Computed values

formula & symmetry & system & method & electron effective mass m* [m₀] \\
\hline
Bi1 Li3 & P6₃/mmc & [0001] axis strained uniaxially by -0.8% & PBE+D3 & 0.28 \\
ordered W₀.₅Mo₀.₅SeTe & P6̄m2 & [11̄00] axis strained uniaxially by +0.75% & PBE+rVV10L & 0.47 \\
GeSiO4 & P321 & +2% biaxial strain in the (0001) plane & PBE & 0.59 \\
Sc2Ge2S5 & P-3m1 & - & LDA & 0.36 \\